monoclinic HfO2 (space group P21/c), Al on Hf's site, charge 0, spin 1/2, about C1 symmetry, nucleus: Al with 6 O at 1.85 to 2.10 Å, part of the defect, 2.1 Å from the atom with the most spin by PBEsol on HSE06 geometries (remark: a lower, rearranged state exists) → ²⁷Al CQ 5.16 MHz, net spin within the atom's Voronoi cell -0.006 electrons
H-covered Si(001)-2×1, strained by −3.0% in its plane, neutral C atom on Si's site, 2.22 nm² cell by RPBE//r²SCAN+rVV10 (remark: r2SCAN+rVV10 missed its lab check) → segregation energy from the ninth to the sixth atomic layer, negative if favourable -0.03 eV